The reaction Si-O + NH3 → Si-NH2 + H-O of one molecule with one Si-O bond in normal-density amorphous SiO2 generated by bond switching (at one 1.62 Å bond picked as typical, with the attacked Si bonded to 4 O, and the leaving O to 2 Si at an angle of 157° to the bond) was studied in PBE0-D3(BJ) on r2SCAN+rVV10 geometries (remark: not checked against measurements; the glass is a bond-switching model), where its relative energy ΔE of the reactant complex (free gas + empty glass = 0) equals -0.20 eV.
Within ωB97M-V/C-PCM//B3LYP-D4, Ge-H scission by OH⁻ (aq., Ge(GeH3)2(SiH3)-H cluster for SiGe) (3 further explicit waters, etchant at 1 mol/L, direct path with no adduct) (remark: this method missed its lab check) is found to have a complexation free energy at 25 °C (reactant complex minus separated reactants) of 43.9 kJ/mol, a relative free energy of the post-cleavage intermediate carrying a new group on its center (25 °C, sum of isolated reactants set to zero) of 121.4 kJ/mol, a ΔG‡(TS2, H transfer) measured from the separated reactants at 25 °C of 122.4 kJ/mol and a G_rel of the product complex (25 °C, reference: infinitely separated reactants) of 27.6 kJ/mol.